| crystal | space group | system | functional | remark | surface energy per unit area [J/m²] |
|---|---|---|---|---|---|
| Cr-Co compound Cr2Co | I4/mmm | (001) slab, 11.1-Å-thick slab | r2SCAN meta-GGA | - | 3.69 |
| CsScMnBr6 | P312 | (11-20) surface, 6.8 Å film | r2SCAN meta-GGA | - | 0.13 |
| Ir-Sn compound IrSn4 | P4/nbm | (100) slab, 6.3-Å-thick slab | WC | doubtful: it includes the strain energy of another functional's geometry | 0.68 |
| potassium silver vanadium oxide (KAg2VO4) | I-42m | (100) slab, 11.6-Å-thick slab | DFT (PBEsol) | - | 0.34 |
| Sc4Rh2AuCu | R-3m | (10-10) surface, 4.0 Å film | HSE06 hybrid DFT | doubtful: it includes the strain energy of another functional's geometry | 1.49 |
| chromium manganese iridium silicide (CrMnIrSi) | F-43m | (110) slab, 4.1-Å-thick slab | r2SCAN meta-GGA | doubtful: it includes the strain energy of another functional's geometry | 1.86 |
| Ir-Rh compound Ir3Rh | Pm-3m | (111) slab, 8.8-Å-thick slab | r2SCAN+SOC | doubtful: it includes the strain energy of another functional's geometry | 2.41 |
| Ti2TaMo6 | C2/m | (100) surface, 7.7 Å film | MACE-MPA-0 (machine-learned potential) | - | 2.90 |
| barium copper oxide (Ba3Cu2O6) | I4/mmm | (101) slab, 11.5-Å-thick slab | optPBE-vdW | doubtful: it includes the strain energy of another functional's geometry | 0.74 |
| orthorhombic TlO4Cl(001) surface | Pnma | 7.5-Å-thick slab | r2SCAN meta-GGA | - | 0.11 |
| La3ZnIn2 | P-3m1 | (11-20) surface, 8.1 Å film | DFT (PBEsol) | - | 0.86 |
| CsNa2Bi | Fm-3m | (110) surface, 8.6 Å film | DFT-LDA | - | 0.41 |
| Mg-Pd-Cu compound MgPd3Cu2 | P-3m1 | (10-10) slab, 11.1-Å-thick slab | DFT (PBEsol) | - | 1.85 |
| Zr-Mo-Cu compound Zr2MoCu | P4/mmm | (110) slab, 9.4-Å-thick slab | MACE-MPA-0 (machine-learned potential) | - | 1.79 |
| bismuth niobium oxide (BiNbO4) | Cmc2_1 | (110) slab, 7.6-Å-thick slab | DFT (PBEsol) | - | 0.51 |
| Si2CGe | C2 | (100) surface, 6.9 Å film | rMS-RPBEl | doubtful: it includes the strain energy of another functional's geometry | 1.12 |